{"formula": "reaction SiI₂CH₂CHCH₂(a) → SiICH₂CHCH₂(a) + I(a) on IrSi(011), Si termination, b < a < c axis convention", "xc": "harmonic transition-state theory on r2SCAN+rVV10//rev-vdW-DF2", "remark": "the same calculation in rev-vdW-DF2 missed its lab check on barriers; the saddle has no imaginary mode on a rigid slab", "log10 k_f(200 °C) in s⁻¹": 11.3, "log10 k_f(300 °C) in s⁻¹": 11.5, "log10 k_f(400 °C) in s⁻¹": 11.6, "common logarithm of the rate constant of the back reaction in s⁻¹ per site, at 300 °C and unit coverages": 4.4}